[ωB97M-V//ωB97X-D3(BJ)] gaseous InH2(AsH3)⁻, anion of: (arsine)dihydridoindium: ground-state spin multiplicity (2S + 1) = 1
[ωB97M-V//ωB97X-D3(BJ)] gaseous Mo(CO)5(OH2)⁺, cation of: aquapentacarbonylmolybdenum: ground-state spin multiplicity (2S + 1) = 2
[ωB97M-V//ωB97X-D3(BJ)] gaseous CoI⁻, anion of: cobalt monoiodide (remark: a ground state's spin is unsure): ground-state spin multiplicity (2S + 1) = 4
[ωB97M-V//ωB97X-D3(BJ)] gaseous LaCl⁻, anion of: lanthanum monochloride: ground-state spin multiplicity (2S + 1) = 2
[ωB97M-V//ωB97X-D3(BJ)] gaseous RuCl(CO)3⁻, anion of: tricarbonylchlororuthenium: ground-state spin multiplicity (2S + 1) = 1
[ωB97M-V//ωB97X-D3(BJ)] gaseous PO(OH), name: hydroxooxophosphorus: ground-state spin multiplicity (2S + 1) = 1
[ωB97M-V//ωB97X-D3(BJ)] gaseous Ti(OiPr)⁺, cation of: isopropoxotitanium: ground-state spin multiplicity (2S + 1) = 3
[ωB97M-V//ωB97X-D3(BJ)] gaseous Ru(OMe), name: methoxoruthenium: ground-state spin multiplicity (2S + 1) = 4
[ωB97M-V//ωB97X-D3(BJ)] gaseous Mo(iPrCp)H⁻, anion of: hydrido(isopropylcyclopentadienyl)molybdenum (remark: a ground state's spin is unsure): ground-state spin multiplicity (2S + 1) = 6
[ωB97M-V//ωB97X-D3(BJ)] gaseous PdI⁺, cation of: palladium monoiodide (remark: a ground state's spin is unsure): ground-state spin multiplicity (2S + 1) = 3
[ωB97M-V//ωB97X-D3(BJ)] gaseous Si(CF3)⁻, anion of: (trifluoromethyl)silicon: ground-state spin multiplicity (2S + 1) = 3
[ωB97M-V//ωB97X-D3(BJ)] gaseous OsMe2, name: dimethylosmium: ground-state spin multiplicity (2S + 1) = 3
[ωB97M-V//ωB97X-D3(BJ)] gaseous Ru(CO)2(N2), name: dicarbonyl(dinitrogen)ruthenium: ground-state spin multiplicity (2S + 1) = 1
[ωB97M-V//PBE0-D3(BJ)] gaseous V(NMe2)4: ground-state multiplicity = 2
[ωB97M-V//ωB97X-D3(BJ)] gaseous MnCl(CO)2, name: dicarbonylchloromanganese: ground-state spin multiplicity (2S + 1) = 5
[ωB97M-V//ωB97X-D3(BJ)] gaseous Mo(OAc)2⁺, cation of: bis(acetato)molybdenum: ground-state spin multiplicity (2S + 1) = 4
[ωB97M-V//PBE0-D3(BJ)] gaseous Ge(OH)3: ground-state multiplicity = 2
[ωB97M-V//ωB97X-D3(BJ)] gaseous BI2⁻, anion of: boron diiodide: ground-state spin multiplicity (2S + 1) = 1
[ωB97M-V//PBE0-D3(BJ)] gaseous Ni(iPr-dad)2, iPr-dad: 1,4-diisopropyl-1,4-diazabutadiene (remark: spin-contaminated): ground-state multiplicity = 1
[ωB97M-V//ωB97X-D3(BJ)] gaseous Mo(CO)4(OH2)⁺, cation of: aquatetracarbonylmolybdenum: ground-state spin multiplicity (2S + 1) = 2
[ωB97M-V//ωB97X-D3(BJ)] gaseous HfCl(OMe)⁻, anion of: chloro(methoxo)hafnium: ground-state spin multiplicity (2S + 1) = 2
[ωB97M-V//ωB97X-D3(BJ)] gaseous SbS⁻, anion of: antimony monosulfide: ground-state spin multiplicity (2S + 1) = 3
[ωB97M-V//ωB97X-D3(BJ)] gaseous RhI4, name: rhodium tetraiodide: ground-state spin multiplicity (2S + 1) = 2
[ωB97M-V//ωB97X-D3(BJ)] gaseous RuOF, name: fluorooxoruthenium (remark: a ground state's spin is unsure): ground-state spin multiplicity (2S + 1) = 2